LaCuO3 (R-3c), Mg substituting for La, 12.5% Mg by r2SCAN meta-GGA (remark: doubtful) → density of states within about 0.4 eV of the Fermi level 0.239 states/eV per atom
Ru2O5 (C2/c), F incorporated on the O sublattice (site 2 of 3), 1 in every 20 substituted by BLYP → density of states within about 0.4 eV of the Fermi level 0.640 states/eV per atom
Ba2Sr2Zn (I4/mmm), Ca incorporated on the Ba sublattice, 25% Ca substitution by DFT (PBEsol) → density of states within about 0.4 eV of the Fermi level 1.130 states/eV per atom
LaAu3As2 (P-1), Lu substituting for La, 1 in 4 by r2SCAN meta-GGA → density of states within about 0.4 eV of the Fermi level 0.176 states/eV per atom